First-principles data

HSE06 ΔSCF on r2SCAN+rVV10 geometries run on α-cristobalite SiO2(101) with 4.9 single silanols per nm², C atom (in C2H6InO3; bonded to 3 H and In) of the adsorbed product of the step O-InMe2* + O3 → O-InMe(OOOMe)* (earlier: InMe3 binds at O-H and loses Me as CH4), coverage 0.61 per nm² (remark: its lab check passed, but had no case like this; the product may have lower forms) finished: C 1s core-level binding energy (CLBE, from the surface's pre-adsorption vacuum level, aligned to one measured peak) = 289.97 eV